{"compound": "ferroelectric o-phase (Pca21) Hf0.5Zr0.5O2 (111) layer between two grounded Ru (0001) contacts", "system": "6 cation planes thick, ordered alloy, hcp Ru strained to fit the film, abrupt single-domain model, polarization counted from cubic fluorite, polarized from bottom to top, with one added H atom just above cation plane 5 from the bottom (by its place in the cubic fluorite), one per 45 Å², neutral cell", "method": "r2SCAN+rVV10", "remark": "not checked against measurements", "formation energy of the added H (relative to H2 at 0 K, uncorrected) [eV]": 0.53, "net electrons gained by the bottom electrode's host atoms from the defect (QTAIM)": 0.04, "defect-induced change in total Bader electron population of the top electrode's host atoms": 0.28, "Bader charge of the added H [e]": 0.60}